First-principles data

Within PBEsol, LaMnSbO6 in P312, trigonal (+2% biaxial strain in (0001), no Poisson relaxation) is found to have a mean distance to the nearest neighbour of 1.994 Å, a shortest distance from Mn to its first shell of neighbours of 1.923 Å and a longest distance from Mn to its first shell of neighbours of 1.923 Å.

ilmenite-type LiNbO3 in R-3 (+2.25% uniaxial strain along [1-100], other dimensions held) was studied in HSE06, where its mean distance to the nearest neighbour equals 1.934 Å, its shortest distance from Nb to its first shell of neighbours equals 1.875 Å and its longest distance from Nb to its first shell of neighbours equals 2.134 Å.

Within r2SCAN, NbW7 in P4/mmm, tetragonal (+3.6% uniaxial deformation along [110], cell otherwise fixed) is found to have a mean distance to the nearest neighbour of 2.785 Å, a shortest distance from W to its first shell of neighbours of 2.781 Å and a longest distance from W to its first shell of neighbours of 2.797 Å.

Mn8CoNi3Al4 in P-43m, cubic (+1.6% uniaxial deformation along [110], cell otherwise fixed) was studied in PBEsol (remark: doubtful), where its mean distance to the nearest neighbour equals 2.455 Å, its shortest distance from Co to its first shell of neighbours equals 2.449 Å and its longest distance from Co to its first shell of neighbours equals 2.487 Å.

Within r2SCAN, V3Pt5 in P2/m, monoclinic (in the Mn3Pt5 lattice) is found to have a mean distance to the nearest neighbour of 2.679 Å and a mean distance from the V site to its 12 nearest neighbours of 2.750 Å.

Within r2SCAN, PdAl in Cmcm, orthorhombic (in the AuAl lattice) is found to have a mean distance to the nearest neighbour of 2.608 Å and a mean distance from the Pd site to its 11 nearest neighbours of 2.843 Å.

Ga3B2Sb5 in I-4m2, tetragonal (in the Al3B2Sb5 lattice) was studied in r2SCAN, where its mean distance to the nearest neighbour equals 2.503 Å and its mean distance from the Ga site to its 4 nearest neighbours equals 2.613 Å.

SrCaTiO4 in Cmcm, orthorhombic (in the SrCaGeO4 lattice) was studied in r2SCAN, where its mean distance to the nearest neighbour equals 2.034 Å and its mean distance from the Ti site to its 6 nearest neighbours equals 1.920 Å.

Within r2SCAN, TiTe3 in P4/mmm (on the lattice of SnTe3) is found to have a mean distance to the nearest neighbour of 3.166 Å and a mean distance from the Ti site to its 6 nearest neighbours of 3.186 Å.

Zr3Nb2C4 in C2/m, monoclinic (in the Ti3Nb2C4 lattice) was studied in r2SCAN, where its mean distance to the nearest neighbour equals 2.138 Å and its mean distance from the Zr site to its first shell of neighbours equals 2.219 Å.

2H-CuAlO2 in P63/mmc (+2.25% shear strain between [1-100] and [0001]) was studied in HSE06, where its mean distance to the nearest neighbour equals 1.877 Å, its shortest distance from Cu to its first shell of neighbours equals 1.866 Å and its longest distance from Cu to its first shell of neighbours equals 1.866 Å.

KGaSe2 in I-42d, tetragonal (in the KInSe2 lattice) was studied in HSE06, where its mean distance to the nearest neighbour equals 2.720 Å and its mean distance from the Ga site to its 4 nearest neighbours equals 2.471 Å.

Within r2SCAN, Sr3Zn6Sn3PbGe2 in Fmm2, orthorhombic (in the Sr3Zn6Ga3PbGe2 lattice) is found to have a mean distance to the nearest neighbour of 2.686 Å and a mean distance from the Sn site to its 5 nearest neighbours of 2.651 Å.

Within r2SCAN, AgZn5 in Cmmm, orthorhombic (+2.4% biaxial strain in (001), no Poisson relaxation) is found to have a mean distance to the nearest neighbour of 2.732 Å, a shortest distance from Zn to its first shell of neighbours of 2.718 Å and a longest distance from Zn to its first shell of neighbours of 2.873 Å.

chalcopyrite copper indium selenide in I-42d, tetragonal (+3.6% [001]/[100] shear strain) was studied in r2SCAN, where its mean distance to the nearest neighbour equals 2.468 Å, its shortest distance from Cu to its first shell of neighbours equals 2.419 Å and its longest distance from Cu to its first shell of neighbours equals 2.430 Å.

Within r2SCAN, LaNiGa3 in I4mm (+1.5% uniaxial strain along [001], other dimensions held) is found to have a mean distance to the nearest neighbour of 2.552 Å, a shortest distance from Ga to its first shell of neighbours of 2.385 Å and a longest distance from Ga to its first shell of neighbours of 2.412 Å.

strontium orthovanadate in C2/m, monoclinic (in the Ca3V2O8 lattice) was studied in HSE06, where its mean distance to the nearest neighbour equals 1.830 Å and its mean distance from the Sr site to its 6 nearest neighbours equals 2.495 Å.

NbWSe2Te2 in P3m1, trigonal (+1% biaxial strain in (0001), no Poisson relaxation) was studied in r2SCAN+rVV10, where its mean distance to the nearest neighbour equals 2.658 Å, its shortest distance from Te to its first shell of neighbours equals 2.724 Å and its longest distance from Te to its first shell of neighbours equals 2.801 Å.

Ca2Au4GaGe3 in P-4m2, tetragonal (in the Ba2Au4GaGe3 lattice) was studied in PBEsol, where its mean distance to the nearest neighbour equals 2.762 Å and its mean distance from the Ca site to its 16 nearest neighbours equals 3.481 Å.

Ta4VMn5 in P4/mmm, tetragonal (+2% biaxial strain in (001), no Poisson relaxation) was studied in r2SCAN, where its mean distance to the nearest neighbour equals 2.635 Å, its shortest distance from Ta to its first shell of neighbours equals 2.655 Å and its longest distance from Ta to its first shell of neighbours equals 3.072 Å.

CrNi2In in Pm-3m, cubic (in the CrNi2Al lattice) was studied in PBEsol, where its mean distance to the nearest neighbour equals 2.383 Å and its mean distance from the In site to its 8 nearest neighbours equals 2.574 Å.

MgBeCd4Se6 in P3m1 (on the lattice of MgBeZn4Se6) was studied in r2SCAN, where its mean distance to the nearest neighbour equals 2.398 Å and its mean distance from the Cd site to its 4 nearest neighbours equals 2.496 Å.

La2Au3Sn6 in I4mm, tetragonal (in the La2Cu3Sn6 lattice) was studied in r2SCAN, where its mean distance to the nearest neighbour equals 2.811 Å and its mean distance from the Au site to its first shell of neighbours equals 2.717 Å.

Within r2SCAN, Ta3NbO10 in P1, triclinic (+3% uniaxial deformation along [100], cell otherwise fixed) is found to have a mean distance to the nearest neighbour of 1.891 Å, a shortest distance from O to its first shell of neighbours of 1.805 Å and a longest distance from O to its first shell of neighbours of 2.216 Å.